{"formula": "VSnO₄", "sg": "P4̄2₁m, No. 113", "case": "2/2 superlattice", "xc": "GGA-PBEsol", "V/N [Å3/atom]": 11}